SrMnO(BO3) [Pnma] / r2SCAN+U / stiffness matrix element C44: 91.3 GPa / stiffness matrix element C55: 47.3 GPa / stiffness matrix element C66: 21.9 GPa